DFT results

Calculations on Si₃H₈* → SiH₃SiH₂SiH₂* + H* on Si-terminated CoSi₂(111) with 16.1 Si/nm² preadsorbed (1.12 nm² cell) with rev-vdW-DF2 (remark: this method missed its lab check on clean surfaces' barriers) yield an activation barrier from the adsorbed reactant of 0.57 eV, a reverse activation barrier from the separately adsorbed products of 1.49 eV and an energy of the transition state relative to the gas-phase reactant of 0.08 eV.
Calculations on Sc-doped tetragonal (P42/nmc) Hf₀.₂₅Zr₀.₇₅O₂ with Sc on 6.25% of cation sites and compensating vacancies on 1.56% of O sites (stress-free, one quasi-random Zr23Hf7Sc2O63 cell) with DFT (LDA) (remark: not checked against measurements) yield a mean optical permittivity of 5.47.
Calculations on a Si dangling bond (backed by three Si, a model of the Pb1 centre) near the interface of Si(001) surface covered with SiO₂ (0.7 Å into the Si from interface 2) with HISS (remark: one site in one model; the same calculation in HSE06 failed its lab check) yield an effective correlation energy U (charge 0) of 1.34 eV.
Calculations on ReO₂Cl₃⁻(g) → ReOCl₃(g) + O⁻(g) with ωB97M-V//ωB97X-D3(BJ) (remark: not checked against measurements) yield a dissociation energy at 0 K of 6.75 eV.
Calculations on the gas-phase reaction Be(OtBu)2 → Be(OH)(OtBu) + Me2C=CH2 with r2SCAN-D4//PBE0-D3(BJ) (remark: not checked against measurements) yield a reaction enthalpy at 298 K of 61.6 kJ/mol.
With ωB97M-V//ωB97X-D3(BJ), we obtain for the ligand redistribution SiH₃N(CH₃)₂(g) + SiH₂I₂(g) → SiH₃I(g) + SiH₂IN(CH₃)₂(g) (remark: not checked against measurements) an activation enthalpy at 298 K (from separated reactants, singlet path) of 44.6 kJ/mol.
Calculations on the reaction MoBr3* → MoBr2* + Br* on Mo(110) with harmonic transition-state theory on RPBE//rev-vdW-DF2 (remark: no saddle, as the path falls straight to the products; a reactant or product has no intact minimum; further bonds break past the saddle) yield a log10 of the backward rate constant in s⁻¹ (300 °C, per site at unit coverages) of 5.5.
With LAK on r2SCAN geometries, we obtain for an O atom (bonded to 3 In and 1 Zn at 2.00 to 2.19 Å) in In-Ga-Zn oxide (amorphous, 3:1:2 metal atomic ratio) (defect-free, quenched sample 3) (remark: such values missed their lab check; a learned potential made the glass) a quadrupole coupling C_Q of ¹⁷O of -1.54 MHz.
Calculations on the gas-phase reaction WMeF5 → WF5 + Me with ωB97M-V//PBE0-D3(BJ) yield a bond dissociation enthalpy at 298 K of 190.1 kJ/mol, a Gibbs energy of reaction at 298 K and 1 bar of 141 kJ/mol, a Gibbs energy of reaction at 500 K and 1 bar of 108 kJ/mol and a Gibbs energy of reaction at 700 K and 1 bar of 75 kJ/mol.
With BEEF-vdW on rev-vdW-DF2 geometries, we obtain for an ordered monolayer of the thiol C12H26S (R-SH → RS* + H*, R = dodecyl, H* on a surface anion) on clean AlN(101̄0) surface (remark: this kind of calculation missed its lab check) a packing density with the lowest energy per molecule (out of 2.59, 3.24 and 4.32) of 3.24 molecules/nm².
With r2SCAN+rVV10, we obtain for H₂ on clean Cu(111) (coverage 1.14 per nm², intact) (remark: this method missed its lab check; at best metastable, as a reacted form is lower in r2SCAN+rVV10) an adsorption energy (negative if bound) of -0.04 eV.
Calculations on a Zn atom (neighbours O at 1.92, 1.94, 2.08 and 2.30 Å; nearest metal Ga at 2.79 Å; 5.45 Å from the defect) at an O vacancy holding one H (charge 0; as H on metal; the missing O was bonded to 2 Ga and 1 Zn; nearest metals Zn at 1.8 Å, Ga at 1.9 Å, Zn at 2.5 Å, Ga at 2.8 Å and Ga at 3.3 Å) in amorphous Ga-Zn oxide (Ga:Zn = 1:1) with LAK on r2SCAN geometries (remark: not checked against measurements; a learned potential made the glass; the isotropic part lacks core polarization; this form is never the stable one in HSE06) yield an isotropic ⁶⁷Zn hyperfine coupling of 5.0 MHz, a principal ⁶⁷Zn hyperfine value (smallest in size) of -3.5 MHz, a principal ⁶⁷Zn hyperfine value (middle in size) of 5.9 MHz and a principal ⁶⁷Zn hyperfine value (largest in size) of 12.5 MHz.